compound & system & method & remark & result \\
\hline
Si vacancy near the interface of nitrided SiO$_{2}$ on the polar faces of 4H-SiC & 1.3 Å into the 4H-SiC from interface 2, the C face, (000-1), of 4H-SiC against nitrided SiO2, at a site bonded to 2 C + 2 N & TASK & one site in one model; one charge is only metastable; the same calculation in HSE06 missed its lab check & transition level above valence band of 4H-SiC (-3/-4) 3.96 eV \\
H interstitial near the Al$_{2}$O$_{3}$/4H-SiC(0001) interface & 3.8 Å into the amorphous Al2O3 from interface 2, the C face, (000-1), of 4H-SiC against Al2O3, bonded to 2 O at charge +1, bonded to 1 O at charge -1 & TASK & one site in one model; includes a wider rearrangement of the stack; involves a charge that breaks a bond of the interface's own; the H stays a proton, with its electrons on the stack's own atoms; the same calculation in HSE06 missed its lab check & transition level above valence band of 4H-SiC (+1/-1) 0.38 eV \\